Computed values

Compound, Symmetry, Method, Result, measured
Al4As6B3Bi, "Imm2, no. 44", PET-OMAD-S (machine-learned potential), shear modulus (VRH average) 41.38 GPa; VRH Young's modulus 106.1 GPa; ν (Hill average) 0.283; vL (polycrystal) 5.317 km s⁻¹; vt (polycrystal) 2.927 km s⁻¹; θD^el 360.1 K, -
Y2PdZnO6, R-3, MACE-MPA-0 (machine-learned potential), shear modulus (VRH average) 38.73 GPa; VRH Young's modulus 102.8 GPa; elastic constant C11 218.8 GPa; elastic constant C12 126.9 GPa; elastic constant C13 56.67 GPa; elastic constant C33 95.84 GPa, -
Cd2InLaSi, "I4mm, no. 107", PET-MAD-S 1.6 (machine-learned potential), shear modulus (VRH average) 28.06 GPa; VRH Young's modulus 74.14 GPa; elastic constant C11 110.1 GPa; elastic constant C12 51.63 GPa; elastic constant C13 49.19 GPa; elastic constant C33 101.5 GPa, -
PdV, "P4/mmm, no. 123", PET-OMat-S (machine-learned potential), shear modulus (VRH average) 92.83 GPa; VRH Young's modulus 238.2 GPa; elastic constant C11 371.2 GPa; elastic constant C12 66.16 GPa; elastic constant C13 111.8 GPa; elastic constant C33 326.6 GPa, -
Ni3V2Zn, "P4/mmm, no. 123", PET-OMat-S (machine-learned potential), shear modulus (VRH average) 77.76 GPa; VRH Young's modulus 202.9 GPa; elastic constant C11 304.6 GPa; elastic constant C12 84.73 GPa; elastic constant C13 127.6 GPa; elastic constant C33 266.4 GPa, -
wurtzite GaSb, "P6_3mc, no. 186", PBEsol, shear modulus (VRH average) 30.07 GPa; VRH Young's modulus 75.34 GPa; elastic constant C11 95.73 GPa; elastic constant C12 33.29 GPa; elastic constant C13 22.66 GPa; elastic constant C33 108.8 GPa, "GaSb (cubic, F-43m): Young's modulus 76 GPa (298 K); GaSb (phase not stated): shear modulus 34.2 GPa (isotropic average)"
Sn3GeO8, C222, PBEsol, shear modulus (VRH average) 56.10 GPa; VRH Young's modulus 150.5 GPa; ν (Hill average) 0.341; vL (polycrystal) 6.239 km s⁻¹; vt (polycrystal) 3.064 km s⁻¹, -
Hg6PbS8Zn, "Pm, no. 6", PET-OMAD-S (machine-learned potential), shear modulus (VRH average) 10.28 GPa; VRH Young's modulus 29.03 GPa; ν (Hill average) 0.412; vL (polycrystal) 3.118 km s⁻¹; vt (polycrystal) 1.204 km s⁻¹; θD^el 138.3 K, -
Pd12CuSn3, P4/mmm, MACE-MPA-0 (machine-learned potential), shear modulus (VRH average) 50.33 GPa; VRH Young's modulus 134.9 GPa; elastic constant C11 187.9 GPa; elastic constant C12 115.6 GPa; elastic constant C13 120.8 GPa; elastic constant C33 174.9 GPa, -
Cu6GaZn, "P-6m2, no. 187", PET-OMAD-S (machine-learned potential), shear modulus (VRH average) 49.69 GPa; VRH Young's modulus 133.0 GPa; elastic constant C11 207.6 GPa; elastic constant C12 116.6 GPa; elastic constant C13 86.54 GPa; elastic constant C33 239.2 GPa, -
GeO8SiTi2, "Pmma, no. 51", SevenNet-0 (machine-learned potential), shear modulus (VRH average) 119.6 GPa; VRH Young's modulus 302.2 GPa; ν (Hill average) 0.263; vL (polycrystal) 9.001 km s⁻¹; vt (polycrystal) 5.102 km s⁻¹; θD^el 790.0 K, -
Cl6InTl, "R-3, no. 148", SOGGA11, shear modulus (VRH average) 9.14 GPa; VRH Young's modulus 24.08 GPa; elastic constant C11 31.23 GPa; elastic constant C12 12.48 GPa; elastic constant C13 17.99 GPa, -